Computed values

## fluorinated bixbyite In2O3(111), with 3.4 F per nm², ligand transfer F* + Al(CH3)3 → CH3* + AlF(CH3)2, which hands CH3 to a top In atom (originally bonded to 3 O and 3 F), 1.78 nm² cell
transition-state theory on rev-vdW-DF2//r2SCAN+rVV10 results
remark: r2SCAN+rVV10 missed its lab check on barriers; a higher saddle may lie on the way; the products lie above the transition state
log10 of the rate constant of crossing the barrier in s⁻¹ (from the adsorbed state, 150 °C): -0.4
log10 of the rate constant of crossing the barrier in s⁻¹ (from the adsorbed state, 250 °C): 1.8
log10 of the rate constant of crossing the barrier in s⁻¹ (from the adsorbed state, 350 °C): 3.3

## clean copper (111) surface, reaction [C4H4N]* + HfCp(NMe2)3 → NMe2* + [C4H4N]Hf(C5H5)(NMe2)2* (HfCp(NMe2)3 = (cyclopentadienyl)tris(dimethylamido)hafnium) at a full inhibitor layer of pyrrole (bound by pyrrole → C4H4N* + ½ H2; 4.0 per nm²), in-plane cell area 1.48 nm², pressure of the gas 10 Pa
transition-state theory on rev-vdW-DF2//r2SCAN+rVV10 results
remark: not checked against measurements; a surface atom is drawn up, over an unknown barrier; from a constrained structure, not a true saddle; the product can fall back, so it assumes a further step that takes 1 s; with estimated vibrations
log10 of the net rate per site in s⁻¹, ignoring competing reactions (150 °C): -16.6
log10 of the net rate per site in s⁻¹, ignoring competing reactions (250 °C): -16.4
log10 of the net rate per site in s⁻¹, ignoring competing reactions (350 °C): -16.2

## gas-phase dissociation SiCl3(dmae)⁺ → SiCl3 + dmae⁺ (rearranged), dmae: 2-dimethylaminoethoxo
ωB97M-V//ωB97X-D3(BJ) results
remark: not checked against measurements
dissociation energy at 0 K: 2.20 eV

## [RuF5(OH)]3- in aqueous media, octahedral, S = 1/2
ωB97M-V/SMD//B3LYP-D4 with no outer waters results
lowest Wiberg bond order from Ru to F: 0.32
highest Wiberg bond order from Ru to F: 0.39
Wiberg bond order from Ru to hydroxide: 0.57

## amorphous InGaZnO4, O atom (bonded to 2 In and 1 Ga; 3.02 Å from the defect) at interstitial H (charge -1; as a hydroxyl; nearest metals Ga at 2.4 Å, Ga at 2.4 Å, Zn at 2.6 Å, Zn at 3.1 Å and Zn at 3.1 Å)
LAK on r2SCAN geometries results
remark: such values missed their lab check; a learned potential made the glass; metals trap two of the electrons, and in HSE06 such forms are almost never as stable as charge +1; includes a lasting rearrangement of the glass
quadrupole coupling C_Q of ¹⁷O: 4.94 MHz

## trifluoroacetylacetone (enol) adsorbed on bare anatase TiO2(101), not dissociated, surface concentration 0.86E14 cm-2
rev-vdW-DF2//r2SCAN+rVV10 results
remark: not checked against measurements
adsorption energy (negative if bound): -1.01 eV

## safflorite (CoAs2) (space group Pnnm, no. 58), at the r2SCAN equilibrium geometry, lattice constants ordered c < a < b
r2SCAN with spin–orbit coupling + Boltzmann transport with a constant relaxation time results
remark: the same calculation in r2SCAN missed its lab check on Hall coefficients for a constant mean free path; a component's sign depends on the scattering that is assumed; so anisotropic that a polycrystal's value can lie far from the mean
ordinary weak-field Hall coefficient at 295 K (negative if electron-like) (field along a): -1.92 ×10⁻¹⁰ m³/C
ordinary weak-field Hall coefficient at 295 K (negative if electron-like) (field along b): -1.93 ×10⁻¹⁰ m³/C
ordinary weak-field Hall coefficient at 295 K (negative if electron-like) (field along c): -4.30 ×10⁻¹⁰ m³/C
ordinary weak-field Hall coefficient at 295 K (negative if electron-like) (averaged over directions): -2.72 ×10⁻¹⁰ m³/C

## Ge-O bond breaking by H2O in the water-solvated Ge(OH)F2-OGe(OH)3 cluster model of GeO2, 3 additional explicit water molecules, pure water, associative mechanism
PBE0-D3(BJ)/SMD//B3LYP-D4 results
remark: this method missed its lab check; in ωB97M-V/SMD it lies below a neighboring minimum, so is no barrier from that side
Gibbs energy of the third transition state relative to the separated reactants (H transfer, 25 °C): 4.0 kJ/mol
Gibbs energy of the fourth transition state relative to the separated reactants (H transfer, 25 °C): 13.0 kJ/mol

## amorphous In-Zn-O with In:Zn = 1:3, Zn atom (bonded to 4 O; 2.14 Å from the defect) at interstitial H (charge +1; as a hydroxyl; nearest metals Zn at 2.1 Å, Zn at 2.4 Å, In at 2.6 Å, In at 2.7 Å and Zn at 2.7 Å)
HSE06 on r2SCAN geometries results
remark: such values missed their lab check; a learned potential made the glass; includes a lasting rearrangement of the glass
quadrupole coupling C_Q of ⁶⁷Zn: -28.5 MHz

## splitting of a free MoFCl3 molecule into neutral MoCl3 and F fragments
CCSD(T)//ωB97X-D3(BJ) results
remark: not checked against measurements
bond dissociation energy at 0 K: 4.58 eV

## bare Mo(110) substrate, ordered monolayer of the alkyne C6H10 (R-C≡CH → RCC* + ½ H2, R = butyl), molecules packed at 4.09 per nm², 2 to a cell
r2SCAN+rVV10 on rev-vdW-DF2 geometries results
remark: not checked against measurements
reaction energy per molecule (from the uncoated surface and the gas, negative if favourable): -3.88 eV
work function of the uncoated surface: 4.77 eV

## an O vacancy near the interface of amorphous HfO2 on amorphous In2O3, 0.5 Å into the amorphous In2O3 from interface 2, at a site bonded to 1 Hf + 2 In
HISS results
remark: one site in one model; a nearby site is lower; a lower state of another sort isn't counted; not converged with the cell's size; a lower structure may be missing; the same calculation in HSE06 missed its lab check
effective correlation energy U (charge +1): -0.83 eV